Calculated properties

| formula | case | theory | remark | log10 of the uptake rate on TiN(100) over that on SiO2 at 150 °C |
|---|---|---|---|---|
| bare TiN(100) versus amorphous SiO2 with 4.1 OH per nm² | initial uptake of Mo(C6H6)2 after the inhibitor acetic acid (100 Pa; a layer with a one-molecule gap in each cell wherever it stays), precursor at 10 Pa | transition-state theory on rev-vdW-DF2//r2SCAN+rVV10 (no better than guessing on published processes) | this method missed its lab check on sticking probabilities; first steps on ideal surfaces, not a film's selectivity; one patch of a glass that a learned potential made; the slab has a lower form; this approach missed its lab check on selectivity; uptake on SiO2 is rough; uptake on TiN(100) is rough | -17.5 |